Simulation summary

According to r²SCAN, a Ga atom (bonded to 5 O at 1.81 to 2.02 Å) in amorphous Ga2O3 (defect-free, quenched sample 8) (remark: such values missed their lab check; a learned potential made the glass) has a C_Q(⁷¹Ga) of -26.4 MHz and an electric-field-gradient (EFG) asymmetry η of 0.45. According to HSE06 on r2SCAN geometries, a Ga atom (bonded to 4 O; 3.03 Å from the defect) at interstitial H (charge -1; as a hydroxyl; nearest metals Ga at 2.4 Å, Zn at 2.4 Å, Zn at 2.5 Å, Ga at 3.0 Å and Ga at 3.4 Å) in amorphous oxide of Ga and Zn in the atomic ratio 2:1 (remark: such values missed their lab check; a learned potential made the glass; metals trap two of the electrons; includes a lasting rearrangement of the glass) has a C_Q(⁷¹Ga) of -10.6 MHz. According to LAK on r2SCAN geometries, a Ga atom (bonded to 6 O; 3.65 Å from the defect) at interstitial H (charge +1; as a hydroxyl; nearest metals Ga at 2.5 Å, Ga at 2.6 Å, Ga at 2.6 Å, Ga at 3.1 Å and Ga at 3.2 Å) in amorphous In-Ga-Zn oxide (In:Ga:Zn = 1:4:1) (remark: such values missed their lab check; a learned potential made the glass) has a C_Q(⁷¹Ga) of 13.6 MHz. At the r²SCAN level, a Ga atom (bonded to 4 O; 3.51 Å from the defect) at an O vacancy (charge +2; the missing O was bonded to 2 In and 1 Ga; nearest metals Ga at 1.8 Å, In at 2.0 Å, In at 2.5 Å, In at 3.4 Å and Zn at 3.5 Å) in amorphous In-Ga-Zn oxide (In:Ga:Zn = 3:1:1) (remark: such values missed their lab check; a learned potential made the glass; includes a lasting rearrangement of the glass) shows a C_Q(⁷¹Ga) of -16.5 MHz and an electric-field-gradient (EFG) asymmetry η of 0.60. According to HSE06 on r2SCAN geometries, a Ga atom (bonded to 5 O at 1.89 to 2.00 Å) in amorphous oxide of In and Ga in the atomic ratio 1:1 (pristine structure from quench run 7) (remark: such values missed their lab check; a learned potential made the glass) has a C_Q(⁷¹Ga) of -22.3 MHz. At the HSE06 on r2SCAN geometries level, a Ga atom (bonded to 4 O; 2.24 Å from the defect) at interstitial H (charge -1; as H on metal; nearest metals In at 1.8 Å, Ga at 2.2 Å, Zn at 2.6 Å, Zn at 2.7 Å and Ga at 2.9 Å) in amorphous In-Ga-Zn-O (In:Ga:Zn = 5:1:6) (remark: such values missed their lab check; a learned potential made the glass; usually not the lowest form at this charge) shows a C_Q(⁷¹Ga) of -13.4 MHz. According to r²SCAN, a Ga atom (bonded to 4 O at 1.79 to 1.89 Å) in amorphous In-Ga-Zn-O (In:Ga:Zn = 2:3:1) (pristine structure from quench run 8) (remark: such values missed their lab check; a learned potential made the glass) has a C_Q(⁷¹Ga) of 16.5 MHz and an electric-field-gradient (EFG) asymmetry η of 0.76. According to r²SCAN, a Ga atom (bonded to 4 O; 3.54 Å from the defect) at an O vacancy holding one H (charge +1; as H on metal; the missing O was bonded to 3 Ga; nearest metals Ga at 1.6 Å, Ga at 2.8 Å, Ga at 2.9 Å, In at 3.1 Å and Ga at 3.5 Å) in amorphous In-Ga oxide (In:Ga = 1:2) (remark: such values missed their lab check; a learned potential made the glass; the sign means little, as η is near 1) has a C_Q(⁷¹Ga) of -16.6 MHz and an electric-field-gradient (EFG) asymmetry η of 0.92. According to HSE06 on r2SCAN geometries, a Ga atom (bonded to 4 O at 1.83 to 1.89 Å) in amorphous oxide of In and Ga in the atomic ratio 1:5 (pristine structure from quench run 6) (remark: such values missed their lab check; a learned potential made the glass) has a C_Q(⁷¹Ga) of -16.8 MHz. According to HSE06 on r2SCAN geometries, a Ga atom (bonded to 5 O at 1.88 to 2.15 Å) in amorphous oxide of In and Ga in the atomic ratio 2:1 (pristine structure from quench run 7) (remark: such values missed their lab check; a learned potential made the glass) has a C_Q(⁷¹Ga) of 23.2 MHz. According to LAK on r2SCAN geometries, a Ga atom (bonded to 4 O; 3.76 Å from the defect) at an O vacancy (charge +2; the missing O was bonded to 1 Ga and 3 Zn; nearest metals Zn at 2.2 Å, Zn at 2.4 Å, Zn at 2.8 Å, Ga at 2.9 Å and Ga at 3.1 Å) in amorphous oxide of Ga and Zn in the atomic ratio 1:5 (remark: such values missed their lab check; a learned potential made the glass; includes a lasting rearrangement of the glass) has a C_Q(⁷¹Ga) of 18.6 MHz. At the r²SCAN level, a Ga atom (bonded to 4 O; 3.85 Å from the defect) (the higher in coupling of 2 such) at an O vacancy (charge +2; the missing O was bonded to 1 Ga and 3 Zn; nearest metals Ga at 2.1 Å, Zn at 2.7 Å, Zn at 2.8 Å, Zn at 2.9 Å and Ga at 3.2 Å) in amorphous oxide of Ga and Zn in the atomic ratio 1:1 (remark: such values missed their lab check; a learned potential made the glass; includes a lasting rearrangement of the glass) shows a C_Q(⁷¹Ga) of 18.1 MHz and an electric-field-gradient (EFG) asymmetry η of 0.51.